r²SCAN predicts that CdRhNiHg (F-43m) has a lowest optical phonon at the zone centre (negative if imaginary) of 129.5 cm⁻¹. OFR2 gives hexagonal PtNi5 (P-6m2) a density of states within about 0.2 eV of the Fermi level of 1.881 states/eV per atom, a spin polarisation near the Fermi level of -81.38 % and a largest spin moment on one atom of 0.730 μB. PET-OMat-S (machine-learned potential) gives BaCu2O2 (I41/amd) (+3% shear strain between [100] and [001]) an energy relative to the unstrained cell of 0.735 meV/atom and a shear stress of 0.504 GPa. r²SCAN predicts that Fr2Ag3I2Br3 (C2/m) has a volume of 37 Å³ per atom. HSE06+D3(BJ) gives tetragonal ordered AuBr0.5I0.5 (P4_2cm) (remark: doubtful: it relaxed to a cell whose proportions differ from the given one's by over 8%) a formation energy of -0.2 eV per atom. HSE06 predicts that Ni2In2SnSb (P-4m2) (on the lattice of Au2In2SnSb) has a theoretical band gap of 0.0 eV. r²SCAN gives Fe3CoNi2Zn2N2 (Fmmm) a density of states within about 0.4 eV of the Fermi level of 0.446 states/eV per atom, a spin polarisation near the Fermi level of -52.03 %, a highest zone-centre vibration of the computed cell of 699.2 cm⁻¹ and a largest spin moment on one atom of 2.438 μB. GGA-PBEsol gives triclinic LaLu3S8 (P1) a static dielectric constant of 13. MACE-MPA-0 (machine-learned potential) predicts that monoclinic Ba2Y2O5 (C2/m) has a lowest optical phonon at the zone centre (negative if imaginary) of 80.46 cm⁻¹. vdW-DF-cx predicts that rhombohedral ordered Mg0.4Cd0.2Zn0.4Se (R3m) (remark: doubtful: it includes the strain energy of another functional's geometry) has a formation energy of -0.8 eV per atom. TPSSh predicts that monoclinic AgAu2TeSe3I (Cm) has a theoretical smallest direct gap of 1.440 eV. HSE06 gives monoclinic VP4 (C2/c) (-2.4% biaxial strain in (100), no Poisson relaxation) a density of states within about 0.2 eV of the Fermi level of 0.288 states/eV per atom, an energy relative to the unstrained cell of 16.85 meV/atom and a mean in-plane stress, positive in tension of -7.822 GPa.